Calculated properties

crystal	space group	functional	ΔE_f [eV atom⁻¹]
Sn2SbTe3Se	C2	r²SCAN	-0.17
Zr3TiMo2N6	C2/m	r²SCAN+D3(BJ)	-1.25